Simulation summary

1. Ga14Se7Bi2Te12 (P1, No. 1), pair arrangement: intermediate: MS-PBEl (remark: doubtful: it includes the strain energy of another functional's geometry) interaction energy of the pair (negative for attraction) -0.067 eV